Simulation summary

Q: What does r2SCAN+rVV10 give for a surface Ru atom (bonded to 9 Ru, and to I of the adsorbate; 1.2 Å below the adsorbate-free surface's top heavy atom; one of 3 alike) beside reacted SiH2I2 (split into HISi (on O and Ru), H (on Ru) and I (on Ru)) on Ru(0001), with a quarter layer of O in hcp hollows (2×2) (coverage 0.99 per nm²) (remark: other products may be lower)?
A: The shortest Ru-Ru bond distance is 2.58 Å, the d$_{max}$(Ru–Ru) is 2.74 Å and the ruthenium–iodine bond distance to the adsorbate is 2.76 Å.